DFT results

Q: What does GW (G0W0@r2SCAN) give for CuAg2NbS3Te (Cc)?
A: The calculated energy gap is 2.45 eV.

Task: estimate the HSE result for SrO2 (strontium dioxide) (No. 62) ((001) in-plane biaxial strain of +0.8%).
Answer: calculated energy gap 4.38 eV

Task: estimate the HSE result for Ta3Ru3AgAl (No. 25) (keeping the Mo3Ru3AgAl lattice).
Answer: calculated energy gap 0.00 eV

Q: What does HSE give for NbV2S5Se (No. 156)?
A: The calculated energy gap is 0.00 eV.